Computed values

## HfTiNi4 [F-43m]
r2SCAN results
Fermi-level density of states g(EF) in the presence of SOC: 0.80 per eV per atom
E_coh with spin-orbit coupling: 5.23 eV/atom

## Mn2NiAuN [P4/mmm, #123]
r2SCAN results
Fermi-level density of states g(EF) in the presence of SOC: 0.40 per eV per atom

## Ca2Sn2AsP [P4mm, #99]
r2SCAN+rVV10 results
Fermi-level density of states g(EF) in the presence of SOC: 0.23 per eV per atom

## ScZr2Ir2 [Cmcm, #63]
r2SCAN results
Fermi-level density of states g(EF) in the presence of SOC: 0.46 per eV per atom
E_coh with spin-orbit coupling: 6.39 eV/atom

## Ta2Nb10Sn3As [Pmmm, #47]
r2SCAN results
Fermi-level density of states g(EF) in the presence of SOC: 1.15 per eV per atom

## MoPt2Zn [P4/mmm, #123]
r2SCAN results
Fermi-level density of states g(EF) in the presence of SOC: 0.47 per eV per atom

## TmPtGe [Pnma, #62]
r2SCAN results
Fermi-level density of states g(EF) in the presence of SOC: 0.37 per eV per atom

## TaCo4Al5 [P4/mmm]
r2SCAN results
Fermi-level density of states g(EF) in the presence of SOC: 0.31 per eV per atom
E_coh with spin-orbit coupling: 4.88 eV/atom

## PrPtGa [Pnma, #62]
r2SCAN results
Fermi-level density of states g(EF) in the presence of SOC: 0.53 per eV per atom

## ScMnPt2 [Pmmm, #47]
r2SCAN results
Fermi-level density of states g(EF) in the presence of SOC: 0.33 per eV per atom
E_coh with spin-orbit coupling: 5.38 eV/atom

## DyAu3Al7 [R-3c]
r2SCAN results
Fermi-level density of states g(EF) in the presence of SOC: 0.18 per eV per atom

## BaSn5 [P6/mmm]
r2SCAN results
Fermi-level density of states g(EF) in the presence of SOC: 0.48 per eV per atom

## CrAu14Sn [Amm2, #38]
r2SCAN results
Fermi-level density of states g(EF) in the presence of SOC: 0.35 per eV per atom

## VPdAu [I4mm]
r2SCAN results
Fermi-level density of states g(EF) in the presence of SOC: 0.45 per eV per atom

## NbWIr6 [P-6m2]
r2SCAN results
Fermi-level density of states g(EF) in the presence of SOC: 0.43 per eV per atom
E_coh with spin-orbit coupling: 7.06 eV/atom

## Mg2Pt3Cu [Cmmm, #65]
r2SCAN results
Fermi-level density of states g(EF) in the presence of SOC: 0.29 per eV per atom
E_coh with spin-orbit coupling: 4.45 eV/atom